Calculated properties

Crystal; Case; Theory; Remark; Result
O vacancy with added N near the amorphous SiO2/amorphous InGaZnO4 interface (model 2); z = 6.6 Å into amorphous InGaZnO4, with z = 0 at interface 1; HSE; "one site in one model; shallow levels aren't counted; the passivant doesn't stay bonded at the defect; the defect moves or rebonds away from this site; includes a wider rearrangement of the stack; a more oxidized form may be more stable"; stable charge with the Fermi level at the VBM of amorphous InGaZnO4 5 e
indium substituting for hafnium near the interface of amorphous HfO2 on amorphous InGaZnO4; z = 1.5 Å into a-HfO2 (z = 0 at interface 1), bonding neighbors: 6 O; r²SCAN; "one site in one model; shallow levels aren't counted; includes a wider rearrangement of the stack"; "stable charge with the Fermi level at the VBM of amorphous InGaZnO4 1 e; stable charge with the Fermi level at the CBM of amorphous InGaZnO4 -1 e"